When LuScCu2O2SeS in Imm2 is calculated with optB88-vdW (remark: doubtful: it includes the strain energy of another functional's geometry), the energy of mixing from LuScCu2O2Se2 and LuScCu2O2S2 in the P4mm structure is 5.527 meV/atom.